Simulation summary

An O atom (bonded to 1 In, 1 Ga and 1 Zn; 3.80 Å from the defect) at interstitial H (charge +1; as a hydroxyl; nearest metals Zn at 2.4 Å, Zn at 2.4 Å, Ga at 2.7 Å, In at 2.9 Å and Zn at 3.4 Å) in amorphous InGaZnO4 of low density (4.75 g/cm³) was studied in DFT (r2SCAN) (remark: not checked against measurements; a learned potential made the glass; without the cell's charged background, about 0.2 eV higher per unit of positive charge; with the core hole its sign may differ), where its O 1s XPS binding energy shift (initial-state approximation) referenced to the mean of all O sites in the defect-free film equals -0.02 eV and its O 1s BE shift (initial state only, same atom, defective minus pristine) equals 0.08 eV.